Computed values

compound	case	theory	remark	result
slab model of the orthorhombic Pca21 HfO2 (100) surface (free-standing, 6 cation layers)	polarization along c, HF adsorbed on both sides, 1 per side per 25 Å² surface cell	r2SCAN+rVV10	not checked against measurements	⟨d_bond⟩ in cation layer 1 from the surface (both faces averaged) 2.096 Å; ⟨d_bond⟩ in cation layer 2 from the surface (both faces averaged) 2.126 Å; ⟨d_bond⟩ in cation layer 3 from the surface (both faces averaged) 2.129 Å
isolated slab with 2 metal-atom layers built from bulk non-polar Pbcn Hf0.5Zr0.5O2 in the (100) orientation	Miller indices referred to a 4.9 × 5.7 × 5.2 Å cell, alternating Hf and Zr planes, clean surface	r2SCAN+rVV10	not checked against measurements; the film left that phase as it relaxed, and what it became depends on the search	⟨d_bond⟩ in cation layer 1 from the surface (both faces averaged) 2.042 Å
freestanding ZrO2 membrane with (101) faces and 5 cation layers, derived from the tetragonal P42/nmc polymorph	orientation given for a 3.6 × 3.6 × 5.2 Å bulk cell, 2×1 slab cell, adsorbate-free	r2SCAN+rVV10	not checked against measurements	⟨d_bond⟩ in cation layer 1 from the surface (both faces averaged) 2.160 Å; ⟨d_bond⟩ in cation layer 2 from the surface (both faces averaged) 2.162 Å; ⟨d_bond⟩ in cation layer 3 from the surface (both faces averaged) 2.163 Å